Crystal	System	Functional	Volume per cation site [Å³]
scandium and vanadium co-doped tetragonal-phase Hf<sub>0.5</sub>Zr<sub>0.5</sub>O<sub>2</sub> (P42/nmc), at 9.38% and 9.38% of cation sites, respectively	σ = 0, single SQS configuration, Hf<sub>13</sub>Zr<sub>13</sub>Sc<sub>3</sub>V<sub>3</sub>O<sub>64</sub>	r2SCAN+rVV10	33.17